First-principles data

When VTi2HfO8 (No. 8) is calculated with DFT-PBE, the calculated band gap is 0.52 eV.
We ran DFT-r2SCAN on a (100) slab of PdSeS (No. 29) (t_film = 11.5 Å) and found that its calculated band gap is 0.00 eV. When bulk PdSeS (PdS2 type) is measured, the band gap is 0.65 eV.